## GaSb-I, copper at an interstitial site (Cu(i))
DD-RSH-CAM results
remark: a lower state may be missing; the guest may have taken a host atom's site; this method missed its lab check
minimum stable charge state: -1 e

## alpha-quartz SiO2 (P3221), silicon self-interstitial (Si(i)), charge +3, spin 1/2, about C1 symmetry, nucleus: O with 2 Si at 1.62 to 1.65 Å, 2.53 Å from the atom with the most spin
PBEsol on HSE06 geometries results
remark: this charge is never the stable one
¹⁷O Fermi contact term: -97.5 MHz
anisotropic ¹⁷O hyperfine coupling constant b (A∥ = a + 2b): -13.2 MHz
¹⁷O NQCC: -4.10 MHz
N↑ − N↓ in the atom's Voronoi cell: 0.105 electrons

## a-InGaZnO4 at a low density of 5.24 g/cm³, Zn atom (bonded to 4 O; 2.41 Å from the defect) at interstitial H (charge +1; as a hydroxyl; nearest metals Zn at 2.4 Å, Zn at 2.4 Å, In at 2.7 Å, In at 2.7 Å and In at 2.7 Å)
r2SCAN results
remark: not checked against measurements; a learned potential made the glass; without the cell's charged background, about 0.2 eV higher per unit of positive charge; with the core hole its sign may differ
initial-state Zn 1s binding energy relative to the average for zinc in the defect-free film: -0.09 eV
Zn 1s binding energy shift in the initial-state approximation, relative to the same atom without the defect: 0.13 eV

## diamond cubic Si (Fd-3m), substitutional vanadium impurity, charge -1, spin 1, about Td symmetry
PBEsol on HSE06 geometries results
spin population summed over all Si atoms: 0.19 electrons
spin population summed over all V atoms: 1.81 electrons

## H transfer from adsorbed NH3 to adsorbed acac, giving Hacac* + NH2*, on Ir(211), Hacac: acetylacetone (enol), acac: acetylacetonate
harmonic transition-state theory on optB88-vdW//rev-vdW-DF2 results
remark: the same calculation in rev-vdW-DF2 missed its lab check on barriers; the barrier may be too low, as DFT didn't follow the whole path
log10 of the forward rate constant in s⁻¹ at 200 °C, per site at unit coverages: 2.9
log10 of the forward rate constant in s⁻¹ at 300 °C, per site at unit coverages: 4.6
log10 of the forward rate constant in s⁻¹ at 400 °C, per site at unit coverages: 5.8
log10(k_rev/s⁻¹) at 300 °C, per site at unit coverages: 5.8

## sinoite (Si2N2O), silicon-site vacancy (V(Si)), charge 0
r2SCAN results
remark: the vacancy's electrons may be shared out unevenly
average partial charge from Bader analysis of 2 silicon atoms 3.6 Å away from the defect center: 3.12 e
Bader effective charge of an individual N atom at a distance of 3.7 Å from the defect center: -2.30 e
Bader effective charge of an individual Si atom at a distance of 3.8 Å from the defect center: 3.09 e
Bader effective charge of an individual N atom at a distance of 3.8 Å from the defect center: -2.31 e
Bader effective charge of an individual N atom at a distance of 4.3 Å from the defect center: -2.31 e
Bader effective charge of an individual N atom at a distance of 4.6 Å from the defect center: -2.31 e

## wurtzite GaN co-doped with Mg (25% of cation sites) and Sn (25% of cation sites), stress-free, one quasi-random Ga24Mg12Sn12N48 cell, single domain
HSE06 results
remark: the same calculation in r2SCAN+rVV10 missed its lab check
d33: 5.7 pm/V
d31: -2.5 pm/V
d15: -4.4 pm/V
effective d33,f of a film clamped by its substrate, along c: 4.06 pm/V

## Cl atom loss from gaseous SiCl2(SH) to form SiCl(SH)
PBE0-D3(BJ)//ωB97X-D3(BJ) results
remark: not checked against measurements
energy required to break the bond at T = 0 K: 2.97 eV

## Na/1H-WS2 free-standing monolayer with a four-S vacancy cluster made of two adjacent empty columns (one Na atom), where it lands
r2SCAN+rVV10 results
remark: this method missed its lab check
atom–sheet distance, measured from the sheet's mid-plane: 2.86 Å

## bare Ru(0001) versus amorphous HfO2 with 6.7 OH per nm², initial uptake of trichloro(cyclopentadienyl)hafnium with no inhibitor, precursor at 10 Pa
transition-state theory on optB88-vdW//r2SCAN+rVV10 (no better than guessing on published processes) results
remark: r2SCAN+rVV10 missed its lab check on sticking probabilities; first steps on ideal surfaces, not a film's selectivity; one patch of a glass that a learned potential made; this approach missed its lab check on selectivity; uptake on HfO2 may be too high; uptake on Ru(0001) may be too high
orders of magnitude by which uptake on Ru(0001) is faster than on HfO2 at 150 °C: 0.0
orders of magnitude by which uptake on Ru(0001) is faster than on HfO2 at 250 °C: 0.0
orders of magnitude by which uptake on Ru(0001) is faster than on HfO2 at 350 °C: 0.0

## gas-phase reaction Al(CH3CH(CH2)CH3)I2 → AlHI2 + CH3C(CH2)CH3
transition-state theory on ωB97M-V//PBE0-D3(BJ) with Lindemann falloff results
remark: this method missed its lab check on main-group rates; the saddle lies below the separated products
log10 of the rate constant in s⁻¹ at 300 °C in 100 Pa of N2: 2.1

## cubic diamond (C), substitutional hafnium impurity (Hf(C)), neutral
PBEsol (partly with r2SCAN force constants) + T-matrix and Boltzmann transport results
remark: the same calculation in r2SCAN missed its lab check; rough, as it's largely extrapolated to long waves; from a small supercell, whose images affect the defect strongly
kL (300 K, defect conc. 1e21 cm⁻³): 72.5 W/mK

## a-InZnO (In:Zn = 2:1), O atom (neighbours In at 2.12 Å (which has 5 O), In at 2.18 Å (6 O), In at 2.22 Å (5 O), In at 2.23 Å (6 O); 2.38 Å from the defect) at an O vacancy (charge +2; the missing O was bonded to 3 In and 1 Zn; nearest metals Zn at 1.9 Å, In at 2.1 Å, In at 2.4 Å, In at 2.9 Å and In at 3.3 Å)
HSE06 ΔSCF on r2SCAN geometries results
remark: not checked against measurements; a learned potential made the glass; includes a lasting rearrangement of the glass; without the cell's charged background, about 0.2 eV higher per unit of positive charge
O 1s core-level binding energy shift relative to the O average in the defect-free film: 0.38 eV

## reaction Al(N(CH3)2)(dmap)* → Al(dmap)* + N(CH3)2* on Al-terminated θ-CuAl2(001), dmap: 1-dimethylamino-2-propoxide
r2SCAN+rVV10//rev-vdW-DF2 results
remark: the same calculation in rev-vdW-DF2 missed its lab check; the saddle has no imaginary mode on a rigid slab
reaction barrier measured from the adsorbed reactant: 0.89 eV

## a rearranged form of fluorinated monoclinic HfO2(-111), with F, after replacing 2.3 O per nm² by 2 F each, 1.31 nm² cell
r2SCAN+rVV10 results
remark: a rebuilt layer, which a real surface needn't reach
⟨q_Bader⟩ before modification, lifted surface Hf bonded to 2 added F: 2.77 e
post-modification mean Bader charge, lifted surface Hf bonded to 2 added F: 2.87 e

## free-standing (001) slab of polar orthorhombic (Pca21) ZrO2 with 6 cation layers, polar axis c, with 2 × (O replaced by NH) on each face per 27 Å² cell, faces named by its polarization as cut
r2SCAN+rVV10 results
remark: not checked against measurements; the film left that phase as it relaxed, and what it became depends on the search
⟨M–N⟩ bond length of 4-coordinated N at the positive polar (P⁺) termination: 2.20 Å
average Bader charge of N_4c on the P+ surface: -1.69 e
average cation–NH2 bond length for 2-fold coordinated NH2 on the positive polar surface: 2.36 Å
⟨q_Bader⟩ for NH2 coordinated by 2 cations on the positive polar face: -0.68 e
⟨M–O⟩ bond length of 2-coordinated O at the positive polar (P⁺) termination: 2.03 Å
average Bader charge of O_2c on the P+ surface: -1.29 e

## metal-ferroelectric-metal stack of (001)-oriented P4mm KNbO3 and V(001) electrodes at zero bias, 17 cation planes thick, ending in NbO2, bcc V strained to fit the film, abrupt single-domain model
r2SCAN+rVV10 results
remark: not checked against measurements; the electrode is strained by up to 5.8%
out-of-plane lattice strain in the center of the film relative to bulk under the same in-plane strain: -0.8 %

## TiO2 (P42/mnm), slip by [10-1] on (101), between atomic planes 0.76 Å apart
LDA on r2SCAN geometries results
remark: not checked against measurements; the crystal is soft or unstable, so it depends on the cell's height
unstable SFE with out-of-plane relaxation only: 2439 mJ/m²

## single carbon atom on the (0001) face of titanium
PBEsol results
remark: not checked against measurements; the program warned about an electronic state; one such structure, met by chance
atomic adsorption energy with respect to the isolated atom, once incorporated into or reconstructing the surface: -9.751 eV

## regular O atom (as a self-trapping site) near the interface of amorphous HfO2 on amorphous In3GaZn2O8, 6.2 Å into the amorphous HfO2 from interface 2, at a site bonded to 2 Hf
HISS results
remark: one site in one model; the same calculation in HSE06 missed its lab check
effective correlation energy U for defect charge q = +1: -0.59 eV

## amorphous MgSiO3, one H2 molecule
r2SCAN+rVV10 results
remark: not checked against measurements; a learned potential made the glass; in some cells counted from a lower form of the glass, or a lower path may be missing
median Ea for permeation (highest transition state on the easiest route through the glass vs. the free gas, n = 5 cells): 1.31 eV
ZPE-corrected permeation barrier (highest point on the lowest-barrier path through the glass, relative to the free gas, median of 5 cells): 1.50 eV
median of ETS − E_min for diffusion over 5 cells (TS: highest point of the easiest path through the glass, min: lowest-energy site): 1.29 eV
E_diff incl. ZPE (top of easiest path through the glass vs. lowest site, median of 5 cells): 1.33 eV

## wurtzite GaN co-doped with Mg (8.33% of cation sites) and Zr (8.33% of cation sites), stress-free, one quasi-random Ga40Mg4Zr4N48 cell, single domain
HSE06 results
remark: not checked against measurements
elastic modulus C11: 324 GPa
elastic modulus C12: 133 GPa
elastic modulus C13: 105 GPa
elastic modulus C33: 320 GPa
elastic modulus C44: 88 GPa

## onefold-coordinated O atom bonded to a single Hf near the interface of amorphous HfO2 on monolayer WS2, 2.0 Å into the amorphous HfO2 from interface 1, Fermi level at the VBM of monolayer WS2, against H2 molecules
HSE06+D3(BJ) results
remark: one site in one model; not checked against measurements
defect formation energy at charge +1, measured from the H-passivated configuration of the site: 2.58 eV
defect formation energy at charge 0, measured from the H-passivated configuration of the site: 3.06 eV
defect formation energy at charge -1, measured from the H-passivated configuration of the site: 3.46 eV

## bare, unpassivated (110) NiAl, O atom (in C3NiO3; bonded to C; O-C 1.14 Å) of reacted Ni(CO)4 (split into C3NiO3 (on Al and Ni) and CO (on Ni)), coverage 1.08 per nm²
RPBE ΔSCF on r2SCAN+rVV10 geometries results
remark: its lab check passed, but had no case like this; other products may be lower; a charge-transfer final state, so the main line may lie higher
O 1s core-level binding energy relative to EF (calibrated against one experimental peak): 532.80 eV